Computed values

wurtzite HgSe, (11-20) facet, 4.4 Å thick film
functional: PBE
surface energy: 0.1 J/m²

aluminum chloride (AlCl3) (C2/m), atomically thin sheet, 1 ML
functional: HSE06@PBE
ionization potential: 8.9 eV

GaAl3As3Bi (R3m), (11-20) surface, 4.1 Å film
functional: PBEsol
electron affinity: 3.7 eV

palladium silicide (Pd2Si) (P-62m), (10-10) facet, 11.1 Å thick film
functional: PBEsol
density of states within about 0.2 eV of the Fermi level: 0.250 states/eV per atom

orthorhombic MnP (Pnma), (001) surface, 8.8 Å film
functional: PBE
density of states within about 0.2 eV of the Fermi level: 0.610 states/eV per atom
spin polarisation near the Fermi level: -38.42 %
largest spin moment on one atom: 2.320 μB

Te6O11Br2 (Cmcm), Cl on the Br site (Cl_Br), on 1 of 4 sublattice sites
functional: PBE+D3(BJ)
lattice constant a: 11.73 Å
lattice constant b: 6.901 Å
lattice constant c: 15.53 Å
mean distance from the doped site to its 19 nearest neighbours: 3.498 Å
change in volume per atom: -0.778 %

La-Pd-Cd compound La2Pd2Cd (P4/mbm), (101) facet, 7.0 Å thick film
functional: PBEsol
density of states within about 0.2 eV of the Fermi level: 0.883 states/eV per atom

Pt3TeSSe4 (Cm), neutral Te-on-Pt antisite (Te_Pt) (next to 2 S and 4 Se), 27-atom simulation cell
functional: r²SCAN+D3(BJ)
density of states within about 0.4 eV of the Fermi level: 0.248 states/eV per atom

Zr2Ga (I4/mcm), Ge substituting for Ga, 12.5% Ge
functional: r2SCAN
density of states within about 0.4 eV of the Fermi level: 0.861 states/eV per atom

Bi2Sb4Te9, atomically thin sheet
functional: PBE
ionization potential: 5.1 eV

KNa4Ba (P-6m2)
functional: PBEsol
lattice constant a: 7.196 Å
lattice constant c: 12.02 Å

Ti-Mo compound Ti3Mo4 (C2/m), (110) facet, 8.5 Å thick film
functional: PBE
mean distance to the nearest neighbour: 2.560 Å
distance between the film's outermost nuclei: 7.508 Å
shortest distance between two atoms: 2.513 Å

NaLiTaNbO6 (R3)
functional: LDA
theoretical band gap: 4.2 eV

Cd3HgS3Se (P3m1)
functional: PBEsol
bulk modulus: 59 GPa

Sb4Se3TeS2 (Pm)
functional: PBE+D3(BJ)
remark: doubtful: the gap is so narrow that the bands may be crossed or inverted
theoretical band gap: 0.1 eV

lead tin oxide (Pb3SnO4) (Pm), atomically thin sheet, 1 ML
functional: HSE06
theoretical band gap: 3.2 eV